Calculated properties

We ran r2SCAN-D4/SMD//B3LYP-D4 on Ge(GeH3)F2-H oxidation at the Ge-H bond (Ge cluster model, oxidant: HO2⁻, solvent: water) (3 further explicit waters, etchant at 1 mol/L, multistep oxidation) (remark: this method missed its lab check; no saddle was found, so a constrained structure stands in for it) and found that its ΔG‡(TS1) vs. separated reactants (Ge–O formation, 25 °C) is 19.4 kJ/mol.
When a single Co adatom on bare NiSi(010), in the setting Pnma, whose b is the shortest axis is calculated with transition-state theory on RPBE with r2SCAN+rVV10's prefactor (remark: the same calculation in r2SCAN+rVV10 missed its lab check on barriers; functionals disagree on its spin; the thin slab distorts; the surface is metastable, as it has a lower form), the hop frequency per pathway in the easiest direction at 25 °C is 3.7e-09 s⁻¹, the hop frequency per pathway in the easiest direction at 100 °C is 7.2e-05 s⁻¹, the hop frequency per pathway in the easiest direction at 250 °C is 5.6 s⁻¹ and the hop frequency per pathway in the easiest direction at 400 °C is 2900 s⁻¹.
When Ti(C2H5)F3(ads) → Ti(C2H4)F3(ads) + H(ads) on Al-terminated γ-TiAl(110) is calculated with rev-vdW-DF2 (remark: this method missed its lab check; the barrier may be too low, as DFT didn't follow the whole path), the E_a from the adsorbed reactant is 0.74 eV.
When OH adsorbed on GaN(0001), with NH2 on three in four of the top Ga atoms and NH3 on the rest (coverage 0.95 per nm², intact) is calculated with rev-vdW-DF2//r2SCAN+rVV10 (remark: not checked against measurements; the slab has an unscreened polarization field; at best metastable, as a reacted form is lower in r2SCAN+rVV10), the ΔE_ads (negative means binding) is -0.81 eV.
We ran PBE0-D3(BJ)//ωB97X-D3(BJ) on the gas-phase ligand exchange Ti(N(CH3)2)4 + SiH2Cl2 → Ti(N(CH3)2)3Cl + SiH2ClN(CH3)2 (remark: not checked against measurements) and found that its ΔH of reaction at 298 K is -86.3 kJ/mol.
When the gas-phase reaction LaCl2(NEtMe) → LaCl2 + NEtMe is calculated with a collision-limit estimate on r2SCAN-D4//PBE0-D3(BJ) (remark: not checked against measurements), the log10(k∞,max/s⁻¹) at 200 °C is -19.1, the log10(k∞,max/s⁻¹) at 300 °C is -12.4 and the log10(k∞,max/s⁻¹) at 400 °C is -7.7.
We ran r2SCAN-D4//ωB97X-D3(BJ) on the gas-phase dissociative electron attachment e⁻ + n-C6H14 → nBu⁻ + C2H5 (parent molecule: hexane) (remark: not checked against measurements) and found that its thermodynamic threshold (T = 0 K) is 3.50 eV.
We ran CCSD(T)//ωB97X-D3(BJ) on the gas-phase reaction CoCp(CO)2 + Si(NH2)4 → Co(NH2)(CO)2 + Si(NH2)3(cyclo[CHCHCHCHCH]) (second reactant: a molecular model of an amino group; surface modeled: silicon nitride) (remark: not checked against measurements; a ground state's spin is unsure) and found that its ΔH of reaction at 298 K is 293.4 kJ/mol.
When Ir on Si's site in diamond cubic Si in Fd-3m (charge 0, spin 1/2, about C3v symmetry, nucleus: Si with 4 Si at 2.35 to 2.36 Å, 3.95 Å from the atom with the most spin, mean of 3 alike) is calculated with DD-PBE0 on HSE06 geometries (remark: the isotropic part lacks core polarization), the A_iso(²⁹Si) is -38.7 MHz and the ²⁹Si dipolar hyperfine coupling T (A∥ = a_iso + 2T) is -5.21 MHz.
When a free pair of neutral iron and lead atoms (lowest electronic state found, the interaction energy over the bare nuclei's repulsion) is calculated with scalar-relativistic r2SCAN (remark: not checked against measurements; lacks spin-orbit coupling, which matters here), the Coulomb screening factor for atoms 1.6 Å apart is 0.000703, the Coulomb screening factor for atoms 1.8 Å apart is 0.000267, the Coulomb screening factor for atoms 2 Å apart is 2.3e-05, the Coulomb screening factor for atoms 2.2 Å apart is -9.88e-05 and the Coulomb screening factor for atoms 2.4 Å apart is -0.000155.
When a Cl atom (in Cl2Si; bonded to Si) of reacted Si2Cl6 (split into ClSi (on Ru), 3 × Cl (on Ru) and Cl2Si (on Ru)) on clean Ru(0001) (coverage 0.99 per nm²) is calculated with RPBE ΔSCF on r2SCAN+rVV10 geometries (remark: not checked against measurements; other products may be lower), the Cl 2p3/2 core-electron binding energy shift (ΔCEBE) relative to Cl bound to Si in an isolated Si2Cl6 molecule once the adsorbate-free substrate's work function is added is -2.42 eV.
We ran ωB97M-V//ωB97X-D3(BJ) on gaseous NBr2 (name: nitrogen dibromide) (remark: not checked against measurements) and found that its VIE is 9.78 eV, its IE_ad is 9.59 eV, its EA_v is 1.85 eV, its electron affinity (adiabatic, anion in loosely held pieces) is 2.31 eV and its vertical photodetachment energy of the anion (loosely associated fragments) is 3.83 eV.
We ran PBEsol on HSE06 geometries on a substitutional S impurity at the O site (S_O) in bixbyite In2O3 in No. 206 (charge +1, spin 1/2, about C1 symmetry, nucleus: S with 4 In at 2.36 to 2.81 Å and 1 O at 2.38 Å, part of the defect and with the most spin) (remark: this charge is never the stable one; the isotropic part lacks core polarization) and found that its isotropic component of the sulfur-33 hyperfine interaction is 58.4 MHz and its dipolar part T of the ³³S hyperfine tensor (A∥ = A_iso + 2T) is 40.1 MHz.
We ran r2SCAN+rVV10 on a single Ru adatom on TiN(111), with a full layer of O in the places of the next N (remark: this method missed its lab check on metal adatoms; an idealized termination) and found that its E_ads (vs. isolated atom, negative = bound) is -2.890 eV.
We ran r2SCAN on r2SCAN+rVV10 geometries on a surface W atom (bonded to 10 W, and to Cl and Hf of the adsorbate; 0.1 Å above the adsorbate-free surface's top heavy atom; one of 3 alike) beside the adsorbed product of the step HfCl4 → HfCl3* + Cl* on clean W(110) (coverage 0.88 per nm²) (remark: the product may have lower forms) and found that its W Bader charge (ground state) is 0.10 e, its final-state partial charge on W from Bader analysis, including the charge of the core hole is -0.49 e and its initial-state ΔBE(W 4f7/2) range across like atoms (max − min) is 0.06 eV.
When rutile TiO2 with 2 Al for Ti and 1 O vacancy in 8 formula units (lowest arrangement found, (110) film clamped to the lattice of MoO2, space group P1, the ideal rutile cell's axes a ≤ b) is calculated with PBEsol on r2SCAN+rVV10 geometries (remark: not checked against measurements), the mean Al Born charge Z* parallel to a is 3.24 e, the average Born effective charge of Al along the b axis is 3.12 e, the mean Z*_cc(Al) is 3.49 e, the mean Ti Born charge Z* parallel to a is 4.90 e, the average Born effective charge of Ti along the b axis is 4.86 e and the mean Z*_cc(Ti) is 6.51 e.
When the removal of one surface atom as Cu(g) on initially bare Cu(110), after adsorbing 5.6 I per nm² (0.72 nm² cell) is calculated with rev-vdW-DF2//r2SCAN+rVV10 (remark: not checked against measurements; an upper bound), the removal energy at the easiest site found, with any ligands taken from the surface is 3.68 eV.
When an O vacancy near the interface of amorphous Al2O3 on amorphous In3GaZn2O8 (0.4 Å into the amorphous Al2O3 from interface 2, total charge +1, reaction: H in the O vacancy → the vacancy + H on a nearby anion) is calculated with HSE (remark: one path at one site in one model; the products have a lower arrangement; not checked against measurements), the activation energy for the reverse reaction, E_a,r is 0.55 eV and the reaction energy is 1.10 eV.
When the reaction H2O* + I* → HI* + OH* on Al-terminated Al3Ta(110) is calculated with harmonic transition-state theory on r2SCAN+rVV10//rev-vdW-DF2 (remark: the same calculation in rev-vdW-DF2 missed its lab check on barriers), the log10(k_rev/s⁻¹) at 300 °C, per site at unit coverages is 11.6.
When the gas-phase dissociation AlMe2(AsH3)⁻ → AlMe(AsH3) + CH3⁻ is calculated with ωB97M-V//ωB97X-D3(BJ) (remark: not checked against measurements), the E_diss at 0 K is 2.67 eV.
When Ga_Se defect in a free-standing 2H-MoSe2 monolayer is calculated with HSE, the charge state with the lowest formation energy at midgap E_F is 0.00 e, the q_max (stable charge states) is 1 e and the most negative stable charge state is -1 e.
When the gas-phase reaction Cu(hfac)(PEt3) → Cu(hfac) + PEt3 (hfac: hexafluoroacetylacetonato) is calculated with ωB97M-V//PBE0-D3(BJ) (remark: this method missed its lab check), the ΔH_diss(298 K) of the bond is 196.9 kJ/mol, the ΔG_rxn at 298 K and 1 bar is 149 kJ/mol, the ΔG_rxn at 500 K and 1 bar is 112 kJ/mol and the ΔG_rxn at 700 K and 1 bar is 75 kJ/mol.
We ran optB88-vdW//rev-vdW-DF2 on the reaction SiCl2N(CH3)2* → SiClN(CH3)2* + Cl* on Si-terminated ZrSi2(021) (axes c < a < b) (remark: the same calculation in rev-vdW-DF2 missed its lab check; the barrier may be too low, as DFT didn't follow the whole path) and found that its E_a from the adsorbed reactant is 0.36 eV.
We ran PBEsol ΔSCF on r2SCAN geometries on a Zr atom (bonded to 7 O at 2.07 to 2.32 Å; 3.7 Å into the amorphous ZrO2 from the electrode's outer plane) in a stack of amorphous ZrO2 film with TiN(001) top and bottom electrodes and 5.2 × 10¹⁴ cm⁻² of extra oxygen (remark: atoms' shifts narrowly missed their lab check; one small model of the interface; the oxide's binding energies are probably too high) and found that its Fermi-referenced Zr 3d binding energy of the solid minus the vacuum-referenced value for ZrF4 gas is -9.15 eV.